r2SCAN meta-GGA gives YB$_{6}$ [Pm-3m] a unit-cell parameter a of 4.089 Å. Measurements on it find a = 4.08 Å (CaB6 type).

DFT (PBE) predicts that TaNbVN$_{3}$ [Amm2] has a unit-cell parameter a of 2.822 Å, a unit-cell edge length b of 2.905 Å and a c of 14.97 Å.

DFT (PBE) predicts that Y substituting for Sr in SrAl4 [I4/mmm] (1 in 5) has a unit-cell parameter a of 4.434 Å, a c of 11.17 Å, an average bond length at the dopant site (16 nearest neighbors) of 3.458 Å and a volume change per atom of -2.088 %.

DFT (PBE) predicts that Sb$_\text{Sn}$ in AuCuSnBi [P3m1] (1 in 9) has a unit-cell parameter a of 4.448 Å, a c of 5.358 Å, an average bond length at the dopant site (6 nearest neighbors) of 2.872 Å and a volume change per atom of 0.043 %.

r2SCAN meta-GGA predicts that ordered Hf$_{0.25}$Ti$_{0.75}$N [R-3m] has a unit-cell parameter a of 3.060 Å and a c of 29.77 Å.

r2SCAN meta-GGA predicts that In$_\text{Si}$ in La$_{3}$Si$_{2}$ [P4/mbm] (1 in 12) has a unit-cell parameter a of 7.976 Å, a c of 4.512 Å, a mean dopant–nearest-neighbour distance of 2.654 Å and a volume change per atom of 1.654 %.

PBE+D3(BJ) gives 2H-SnS$_{2}$ a unit-cell parameter a of 3.669 Å, a c of 5.787 Å, a density of 4.501 g/cm3, a ⟨d$_{NN}$⟩ of 2.583 Å and an average layer-to-layer distance of 5.787 Å. When it is measured, a = 3.646, c = 5.88 Å (CdI2 type) and the density is 4.5 g/cm³ (berndtite, synthetic).

DFT (PBE) gives wurtzite AlN [P63mc] a unit-cell parameter a of 3.130 Å, a c of 5.018 Å, a density of 3.197 g/cm3, a ⟨d$_{NN}$⟩ of 1.903 Å and a mean separation ⟨d⟩ between aluminum and its 4 closest neighbors of 1.906 Å. In the lab, AlN (P63mc) shows a = 3.111, c = 4.974 Å (hexagonal, ceramic, after sintering at 4.95 GPa and 1700 C, X-ray diffraction) and a density of 3.255 g/cm³ (hexagonal, 298 K).

PBE+D3(BJ) gives Sn substituting for Sb (site 3 of 3) in BiSb3Se2Te4 [R3m] (11.1% Sn) a unit-cell parameter a of 4.201 Å, a c of 58.76 Å, an average bond length at the dopant site (6 nearest neighbors) of 3.003 Å and a volume change per atom of -0.255 %.

r2SCAN+rVV10 predicts that ZrMoSe$_{2}$Te$_{2}$ [Pm] has a unit-cell parameter a of 6.452 Å, a unit-cell edge length b of 3.257 Å and a c of 7.537 Å.

r2SCAN meta-GGA gives Ag substituting for Pt in pyrite-type PtBi2 [Pa-3] (12.5% Ag) a unit-cell parameter a of 6.801 Å, an average bond length at the dopant site (6 nearest neighbors) of 2.887 Å and a volume change per atom of 1.366 %.

rev-vdW-DF2 predicts that As substituting for Te (next to 3 Ge and 3 Sb) in ScGe2SbTe5 [P3m1] (1 in 20) has a unit-cell parameter a of 4.185 Å, a c of 17.05 Å, an average bond length at the dopant site (6 nearest neighbors) of 2.888 Å and a volume change per atom of -1.417 %.

DFT (PBE) gives C15 HfV$_{2}$ [Fd-3m] a unit-cell parameter a of 7.317 Å. Measurements on it find a = 7.386 Å (cubic).

r2SCAN meta-GGA predicts that ordered Hf$_{0.5}$Zr$_{0.5}$O$_{2}$ [I4$_{1}$/a] has a unit-cell parameter a of 5.066 Å, a c of 10.40 Å, a density of 8.303 g/cm3, a ⟨d$_{NN}$⟩ of 2.052 Å and a shortest interatomic contact of 2.046 Å.

DFT (PBE) predicts that AgAl$_{5}$S$_{8}$ [F-43m] has a unit-cell parameter a of 10.18 Å.

PBE+D3(BJ) predicts that 2H-WSe$_{2}$ has a unit-cell parameter a of 3.281 Å and a c of 12.78 Å. Experimentally, it has a = 3.28 Å.